We ran LDA on neutral manganese on the sulfur site (next to 3 Mn) in Mn3 Pt1 S8 (R-3m) (24-atom cell) (remark: doubtful: the moment doesn't fit the electron count, so bands are partly filled on this k-mesh) and found that its net spin magnetization integrated over the cell is 14.12 μ_B and its maximum local spin moment is 3.269 μ_B.